crystal  space group  method  ΔH_f [eV/atom]
Mo2TiSi2C5  P3m1, trigonal  HSE  0.1
NbInO4  C2/m, monoclinic  GGA-PBEsol  -2.3